Computed values

[r2SCAN meta-GGA] TaCo3 on β-Ga2O3(-201): areal energy density of the interface = 1.38 J m⁻²
[r2SCAN meta-GGA] film of ZrZn2 on α-Ga2O3(11-20): areal energy density of the interface = -3.05 J m⁻²
[r2SCAN meta-GGA] film of platinum silicide on silicon(110), with Pd segregated at the interface: areal energy density of the interface = 0.42 J m⁻²
[r2SCAN meta-GGA] film of VIr on α-Ga2O3(0001): areal energy density of the interface = 2.11 J m⁻²
[r2SCAN meta-GGA] ScRh on O-terminated diamond(001): areal energy density of the interface = -5.69 J m⁻²
[r2SCAN meta-GGA] film of La4Rh3 on β-Ga2O3(001): areal energy density of the interface = -3.13 J m⁻²
[r2SCAN meta-GGA] Be on InP(001): areal energy density of the interface = 1.44 J m⁻²
[r2SCAN meta-GGA] LaSi on CdZnTe2(001): areal energy density of the interface = -0.83 J m⁻²
[r2SCAN meta-GGA] film of Au3In on germanium(110): areal energy density of the interface = 0.38 J m⁻²
[r2SCAN meta-GGA] Pt2Sn3 on CdZnTe2(110): areal energy density of the interface = 0.82 J m⁻²
[r2SCAN meta-GGA] Rh on InP(001): areal energy density of the interface = -0.85 J m⁻²
[r2SCAN meta-GGA] film of tungsten on zinc telluride (001): areal energy density of the interface = 2.26 J m⁻²
[r2SCAN meta-GGA] film of titanium aluminum carbide 312 on SiGe(110): areal energy density of the interface = -0.83 J m⁻²
[r2SCAN meta-GGA] film of Mo3Ge on c-BN(001): areal energy density of the interface = 4.24 J m⁻²
[r2SCAN meta-GGA] film of tantalum diboride on germanium(111): areal energy density of the interface = 1.24 J m⁻²
[r2SCAN meta-GGA] film of TaIr on α-Ga2O3(0001): areal energy density of the interface = 1.60 J m⁻²
[r2SCAN meta-GGA] film of Ti2Ga3 on β-Ga2O3(001): areal energy density of the interface = -0.13 J m⁻²
[r2SCAN meta-GGA] ErH2 on ZnO(000-1): areal energy density of the interface = -5.98 J m⁻²
[r2SCAN meta-GGA] film of vanadium phosphide on silicon(110): areal energy density of the interface = 1.68 J m⁻²
[r2SCAN meta-GGA] Ir2Si on O-terminated diamond(111): areal energy density of the interface = -2.88 J m⁻²
[r2SCAN meta-GGA] film of ZrOs on gallium arsenide (100): areal energy density of the interface = 0.70 J m⁻²
[r2SCAN meta-GGA] film of PdBi2 on zinc oxide (000-1): areal energy density of the interface = 1.17 J m⁻²
[r2SCAN meta-GGA] VIr3 on AlGaN2(10-10): areal energy density of the interface = 2.35 J m⁻²
[r2SCAN meta-GGA] film of tungsten disilicide on silicon(111), with Cl segregated at the interface: areal energy density of the interface = 1.54 J m⁻²
[r2SCAN meta-GGA] film of Ti2Pd on SiGe(100): areal energy density of the interface = 0.03 J m⁻²
[r2SCAN meta-GGA] film of Fe2CuGe2 on α-Ga2O3(0001): areal energy density of the interface = 1.51 J m⁻²
[r2SCAN meta-GGA] TaSi2 on 6H-SiC(0001): areal energy density of the interface = 2.55 J m⁻²
[r2SCAN meta-GGA] film of gadolinium hexaboride on β-Ga2O3(-201): areal energy density of the interface = -2.25 J m⁻²
[r2SCAN meta-GGA] film of Ta2AlC on aluminum antimonide (110): areal energy density of the interface = 1.36 J m⁻²
[r2SCAN meta-GGA] film of nickel disilicide on Cd2SeTe(110): areal energy density of the interface = 1.02 J m⁻²
[r2SCAN meta-GGA] HfN on Si(110): areal energy density of the interface = 1.31 J m⁻²
[r2SCAN meta-GGA] PtSb on AlGaAs2(001): areal energy density of the interface = 0.56 J m⁻²